DFT results

Within DFT-LDA, η-AuSn4 [Ccce] (+5.4% shear strain between [001] and [100]) is found to have a N(E) within ~0.2 eV of EF of 0.429 states/eV per atom, an energy relative to the unstrained structure of 9.368 meV/atom and a shear stress of 2.069 GPa.